compound  space group  case  functional  result
PtSnTe3S  P3m1  +1% uniaxial strain along [11-20]  rev-vdW-DF2  density of states within about 0.2 eV of the Fermi energy 0.498 states/eV per atom; strain energy Es 0.434 meV/atom; uniaxial stress (+ tensile, − compressive) 0.561 GPa
PdNiGe  P4/nmm  -1.5% equibiaxial strain in (110)  DFT (r2SCAN)  density of states within about 0.2 eV of the Fermi energy 0.162 states/eV per atom; strain energy Es 6.304 meV/atom; avg. in-plane stress (+ = tension) -5.107 GPa